Computed values

Calculations on Ta₃Nb₂B₆ (#65) with r²SCAN yield a ΔE_f of -0.8 eV per atom.